{"compound": "W2N", "space_group": "I41/amd", "system": "freestanding NW (wire axis ∥ [001], D = 0.59 nm), wire stoichiometry W12N6, 18 atoms in the 1D unit cell, temperature 300 K, axial current flow", "method": "PBEsol + non-self-consistent spin-orbit coupling on rescaled r²SCAN geometries", "remark": "not checked against measurements; functionals differ widely on its moments", "G_ball (ΔEF = -0.2 eV) [G₀]": 1.52, "G_ball (ΔEF = -0.1 eV) [G₀]": 1.42, "G_ball (ΔEF = +0.1 eV) [G₀]": 0.919, "G_ball (ΔEF = +0.2 eV) [G₀]": 0.676}
{"compound": "H2 adsorbed on Ru(10-15) precovered with 1.8 dmpd per nm²", "system": "1.69 nm² cell, dmpd: 2,4-dimethylpentadienyl", "method": "RPBE//rev-vdW-DF2", "remark": "the same calculation in rev-vdW-DF2 missed its lab check on clean surfaces; an adsorbed state may be short-lived; it may split as it lands", "energy of adsorption (negative = exothermic) [eV]": -0.31}